DFT results

Q: What does r2SCAN give for 2H-CuInO₂ [P6₃/mmc]?
A: The pressure coefficient of the band gap dE_g/dP is 26.3 meV/GPa, the calculated bandgap volume deformation potential αV is -3.50 eV, the calculated change in the smallest direct energy gap per unit volumetric strain is -4.02 eV and the incompressibility K is 133 GPa.

Task: estimate the r2SCAN result for LaPd₂BiSb [P4/nmm].
Answer: average La Bader charge 1.62 e, average Pd Bader charge -0.71 e, average Bi Bader charge 0.00 e and average Sb Bader charge -0.19 e

Task: estimate the r2SCAN result for CaScMg₆ [P4/mmm].
Answer: slope of ln(magnetic moment) vs. ln(volume) 0.86 and incompressibility K 37.1 GPa

Task: estimate the r2SCAN result for Ba2(NO3)(OH)3 [P-62m].
Answer: electron effective mass in the ab plane 8.1 m0 and electron effective mass me* along the c direction 3.5 m0